{"compound": "Ti4VN5", "space_group": "I4/m", "method": "r²SCAN", "enthalpy of formation [eV per atom]": -1.8}
{"compound": "CuBeSi3", "space_group": "P3m1", "method": "r²SCAN", "enthalpy of formation [eV per atom]": 0.0}
{"compound": "UNi2Si2", "space_group": "I4/mmm", "method": "r²SCAN", "enthalpy of formation [eV per atom]": -0.7}
{"compound": "Na4CdP2", "space_group": "Pmn2_1", "method": "r2SCAN+rVV10", "enthalpy of formation [eV per atom]": -0.4}
{"compound": "calcium titanium trioxide (CaTiO3)", "space_group": "R-3", "method": "r2SCAN+U", "enthalpy of formation [eV per atom]": -3.4, "measured": "CaTiO3 (Pnma): formation enthalpy -1660.6 kJ/mol (298 K)"}
{"compound": "GePo", "space_group": "R3m", "method": "r2SCAN+rVV10", "enthalpy of formation [eV per atom]": 0.1}
{"compound": "NiRh2ZrO6", "space_group": "R3", "method": "r²SCAN", "enthalpy of formation [eV per atom]": -1.7}
{"compound": "Sc3Os3BeGe2", "space_group": "P-62m", "method": "r²SCAN", "enthalpy of formation [eV per atom]": -0.7}
{"compound": "YScTe2Se2", "space_group": "C2/c", "method": "r²SCAN", "enthalpy of formation [eV per atom]": -1.5}
{"compound": "Pb3CrO6", "space_group": "P2_1", "method": "HSE06", "enthalpy of formation [eV per atom]": -1.3}
{"compound": "AgPdAuO4", "space_group": "P2/m", "method": "r²SCAN", "enthalpy of formation [eV per atom]": -0.3}
{"compound": "FeCo2Ni3Pt3", "space_group": "Imm2", "method": "r²SCAN", "enthalpy of formation [eV per atom]": -0.1}
{"compound": "CsHgSb", "space_group": "Pbca", "method": "r²SCAN", "enthalpy of formation [eV per atom]": -0.4}
{"compound": "boric oxide (B2O3)", "space_group": "I2_13", "method": "r²SCAN", "enthalpy of formation [eV per atom]": -2.5, "measured": "B2O3 (hexagonal, P3121): formation enthalpy -2.6398 eV/atom (298 K)"}
{"compound": "Gd2MoO6", "space_group": "C2/c", "method": "r²SCAN", "enthalpy of formation [eV per atom]": -3.1}
{"compound": "V3NiB5", "space_group": "Cmcm", "method": "r²SCAN", "enthalpy of formation [eV per atom]": -0.7}